At the r²SCAN+rVV10 level, amorphous C-H (48 at.% H, balance C, 1.716 g/cc) (remark: a learned potential made the glass) shows a harmonic heat capacity (100 K) of 0.277 J/(g K), a harmonic heat capacity (150 K) of 0.478 J/(g K), a harmonic heat capacity (200 K) of 0.677 J/(g K), a harmonic heat capacity (250 K) of 0.879 J/(g K), a harmonic heat capacity (300 K) of 1.08 J/(g K) and a harmonic heat capacity (400 K) of 1.47 J/(g K).

At the a learned potential level, amorphous Ge$_{0.22}$Si$_{0.05}$Se$_{0.73}$ shows a density of 3.742 g/cm³, a number density of 30.035 atoms/nm³ and a mean coordination of 2.542.

According to r²SCAN+rVV10, amorphous Ti$_{0.52}$Nb$_{0.48}$O$_{2.24}$ (remark: a learned potential made the glass) has a density of 4.319 g/cm³, a Young's modulus of 98.500 GPa, a mean coordination of the cations of 5.707, a mean bond length of 1.958 Å and a formation energy of -3.054 eV/atom.

At the r²SCAN+rVV10 level, amorphous Zr55Ta31Nb7Ti7 oxide (remark: a learned potential made the glass) shows a mean Born charge (Nb) of 5.76 e, a mean Born charge (O) of -2.54 e, a mean Born charge (Ta) of 6.01 e, a mean Born charge (Ti) of 4.89 e and a mean Born charge (Zr) of 5.42 e.

According to r2SCAN, carbon incorporated on the oxygen site in amorphous In–Ga–Zn–O (14.3 at.% In, 14.3 at.% Ga, 14.3 at.% Zn and 57.1 at.% O) (average over sites) (remark: the same calculation in HSE06 failed its lab check; a learned potential made the glass) has a transition level above valence band (0/-2) of 1.92 eV.

At the r²SCAN+rVV10 level, amorphous Al$_{0.71}$P$_{0.29}$O$_{1.79}$ (remark: a learned potential made the glass; this method failed its lab check; its conductivities tend to be low) shows a Allen-Feldman thermal conductivity (600 K) of 1.32 W/(m K).

At the r²SCAN+rVV10 level, amorphous Si-H (33 at.% H, balance Si, 2.074 g/cc) (remark: a learned potential made the glass; this method failed its lab check; its conductivities tend to be low) shows a Allen-Feldman thermal conductivity (600 K) of 0.602 W/(m K).

At the HSE06 level, interstitial sodium in amorphous Y–O (40 at.% Y and 60 at.% O) (average over sites) (remark: this method missed its lab check; a learned potential made the glass; only 2 of 6 sites gave a value) shows a vertical level above valence band (charge 0 to +1) of 3.42 eV and a vertical level below conduction band (charge 0 to +1) of 1.66 eV.

According to r²SCAN with HSE06's shift, amorphous boron magnesium silicon oxynitride (Mg/(B+Mg+Si) = 0.31, Si/(B+Mg+Si) = 0.16, N/(N+O) = 0.17) (remark: a learned potential made the glass) has a theoretical Tauc gap of 5.845 eV and a refractive index at 633 nm of 1.615.

At the HSE06 level, electrons trapped by the film itself in amorphous Al–Hf–O (25 at.% Al, 12.5 at.% Hf and 62.5 at.% O) (remark: this method missed its lab check; a learned potential made the glass; only 2 of 6 sites gave a value) shows a standard deviation over sites of the vertical level above valence band (charge -1 to -2) of 0.03 eV.

According to r²SCAN+rVV10, amorphous Ta$_{0.6}$Zr$_{0.32}$Si$_{0.08}$O$_{2.3}$ (remark: a learned potential made the glass) has a density of 6.56 g/cm³.

At the HSE06 level, interstitial Pt in amorphous HfSiO4 (mean over sites) (remark: this method failed its lab check; a learned potential made the glass) shows a transition level above valence band (+3/+2) of 0.31 eV, a transition level below conduction band (+3/+2) of 5.63 eV, a transition level above valence band (+2/+1) of 2.44 eV, a transition level below conduction band (+2/+1) of 3.50 eV, a transition level above valence band (+1/0) of 2.48 eV and a transition level below conduction band (+1/0) of 3.46 eV.

At the r2SCAN level, amorphous Zr54W28Al18 (remark: a learned potential made the glass) shows a harmonic heat capacity (100 K) of 0.156 J/(g K), a harmonic heat capacity (150 K) of 0.192 J/(g K), a harmonic heat capacity (200 K) of 0.208 J/(g K), a harmonic heat capacity (250 K) of 0.218 J/(g K), a harmonic heat capacity (300 K) of 0.223 J/(g K) and a harmonic heat capacity (400 K) of 0.228 J/(g K).

According to r²SCAN+rVV10, amorphous Si–B–N (29 at.% Si, 35 at.% B and 36 at.% N, 2.561 g/cc) (remark: a learned potential made the glass; this method failed its lab check; its conductivities tend to be low) has a Allen-Feldman thermal conductivity (600 K) of 1.42 W/(m K).

At the r²SCAN with HSE06's shift level, amorphous Si57Ca43 oxide (remark: a learned potential made the glass) shows a theoretical Tauc gap of 6.261 eV and a refractive index at 633 nm of 1.605.

At the r²SCAN+rVV10 level, amorphous In62Sn24W14 oxide (remark: a learned potential made the glass) shows a harmonic heat capacity (500 K) of 0.410 J/(g K) and a harmonic heat capacity (600 K) of 0.422 J/(g K).

At the r²SCAN+rVV10 level, amorphous Ta42Hf39Al19 oxide (remark: a learned potential made the glass) shows a harmonic heat capacity (100 K) of 0.127 J/(g K), a harmonic heat capacity (150 K) of 0.189 J/(g K), a harmonic heat capacity (200 K) of 0.239 J/(g K), a harmonic heat capacity (250 K) of 0.277 J/(g K), a harmonic heat capacity (300 K) of 0.306 J/(g K) and a harmonic heat capacity (400 K) of 0.345 J/(g K).

At the r²SCAN+rVV10 level, amorphous Nb$_{0.69}$Ta$_{0.18}$Ti$_{0.13}$O$_{2.435}$ (remark: a learned potential made the glass; the cells have voids) shows a mean Born charge (Nb) of 6.40 e, a mean Born charge (O) of -2.56 e, a mean Born charge (Ta) of 6.40 e and a mean Born charge (Ti) of 5.14 e.

According to r2SCAN, Co$_{0.38}$Ni$_{0.32}$B$_{0.3}$ glass (remark: a learned potential made the glass; this method failed its lab check) has a vibrational thermal conductivity at 300 K of 0.90 W/(m K).

At the r²SCAN+rVV10 level, an amorphous solid of 15.0% As, 10.0% Si, 75.0% Te by atoms (remark: a learned potential made the glass; this method failed its lab check; its conductivities tend to be low) shows a Allen-Feldman thermal conductivity (100 K) of 0.115 W/(m K), a Allen-Feldman thermal conductivity (150 K) of 0.119 W/(m K), a Allen-Feldman thermal conductivity (200 K) of 0.120 W/(m K), a Allen-Feldman thermal conductivity (250 K) of 0.121 W/(m K), a Allen-Feldman thermal conductivity (400 K) of 0.121 W/(m K) and a Allen-Feldman thermal conductivity (500 K) of 0.122 W/(m K).

According to r2SCAN, amorphous In74Hf26 oxide (remark: a learned potential made the glass) has a static dielectric constant of 18.237.

According to r²SCAN+rVV10, amorphous silicon yttrium aluminum oxynitride (Y/(Si+Y+Al) = 0.37, Al/(Si+Y+Al) = 0.05, N/(N+O) = 0.15) (remark: a learned potential made the glass) has a density of 3.62 g/cm³.

At the r²SCAN+rVV10 level, amorphous Ge$_{0.27}$Sb$_{0.1}$Te$_{0.29}$Se$_{0.34}$ (remark: a learned potential made the glass) shows a mean Born charge (Ge) of 2.38 e, a mean Born charge (Sb) of 3.02 e, a mean Born charge (Se) of -1.77 e and a mean Born charge (Te) of -1.06 e.

At the r²SCAN+rVV10 level, amorphous SiNH (atomic ratio Si:N:H = 50:10:40, 1.798 g/cc) (remark: a learned potential made the glass; the alloy has partly unmixed; this method failed its lab check; its conductivities tend to be low) shows a Allen-Feldman thermal conductivity (600 K) of 0.457 W/(m K).